First-principles data

SCAN+rVV10 predicts that Mo2TaSe2Te4 (P3m1) has a DOS near E_F (about ±0.2 eV) of 0.460 states/eV per atom.
r2SCAN meta-GGA predicts that cubic AgTi7 (Fm-3m, #225) (remark: doubtful: the average over energy may be far from the value at the Fermi level itself, and can even change the other way) has a DOS near E_F (about ±0.2 eV) of 1.788 states/eV per atom.
MS-B86bl gives hexagonal Hf6Sn2As (P-62m, #189) a DOS near E_F (about ±0.2 eV) of 0.417 states/eV per atom.
MS-B86bl gives tetragonal CoPtNi2Si4 (I4mm, #107) a DOS near E_F (about ±0.2 eV) of 0.298 states/eV per atom.
GGA-PBEsol gives CrB-type YCo a DOS near E_F (about ±0.2 eV) of 0.946 states/eV per atom and a ⟨v_F⟩ of 1.748 10⁵ m/s.
HISS gives tetragonal Ti5Ru3 (P4/mmm, #123) a DOS near E_F (about ±0.2 eV) of 0.490 states/eV per atom, a Voigt–Reuss–Hill shear modulus of 118.0 GPa, an E_Hill of 297.8 GPa, a second-order elastic constant C11 of 438.3 GPa, a second-order elastic constant C12 of 87.09 GPa and a second-order elastic constant C13 of 115.4 GPa.
SOGGA predicts that CoPdNi (Imm2) has a DOS near E_F (about ±0.2 eV) of 0.917 states/eV per atom, a ⟨v_F⟩ of 3.203 10⁵ m/s, a DOS spin polarization near E_F of -68.72 % and a maximum atom-resolved spin moment of 1.860 μB.
SCAN gives tetragonal CaAg2Ge2 (I4/mmm, #139) a DOS near E_F (about ±0.2 eV) of 0.289 states/eV per atom.